Simulation summary

## cubic RhPbRbF$_{6}$ (No. 216), at 2 GPa
OFR2 results
hole mass (harmonic mean over directions): 4.884 m_e

## La2InTe (Cmcm)
PET-OMAD-S (machine-learned potential) results
remark: without LO-TO splitting
top optical phonon: 140 cm-1

## dolomite MgCaC$_{2}$O$_{6}$ (No. 148), +1.6% uniaxial strain along [11-20]
DD-r2SCANH results
calculated smallest direct gap: 10.28 eV

## tetragonal PdRh$_{2}$Ir$_{4}$Cr (No. 115)
DFT-PBEsol results
net moment: 0.04 μB/atom

## rhombohedral RbClF$_{6}$ (No. 166)
DFT-PBEsol results
remark: without LO-TO splitting
top optical phonon: 608 cm-1

## rhombohedral C$_{12}$H$_{12}$CrO$_{6}$ (No. 146), at 1 GPa
RS-DDH results
calculated smallest direct gap: 5.804 eV

## CrB-type niobium monoboride, +1% uniaxial strain along [100]
DFT-r2SCAN results
density of states within about 0.2 eV of the Fermi level: 0.231 states/eV per atom
mean Fermi velocity: 6.039 10⁵ m/s
energy relative to the unstrained cell: 1.483 meV/atom
uniaxial stress, positive in tension: 4.145 GPa

## orthorhombic Al$_{2}$AgNi (No. 44)
DFT-r2SCAN results
energy of formation: -0.19 eV/atom

## orthorhombic strontium hafnium selenide (No. 38), on the lattice of BaHfSe3
TASK results
median energy of the optical transitions: 4.514 eV

## monoclinic C$_{4}$H$_{4}$N$_{6}$S$_{2}$ (No. 15)
DFT (LDA) results
remark: doubtful
mean electron mass: 6.59 m_e

## orthorhombic Ni$_{4}$Ti$_{3}$Ge$_{4}$ (No. 71), at 3 GPa
PET-OMat-S (machine-learned potential) results
volume: 13.8 Å³/atom

## kesterite copper zinc silicon sulfide, on the lattice of Cu2ZnGeS4
DFT-PBEsol results
mean electron mass: 0.19 m_e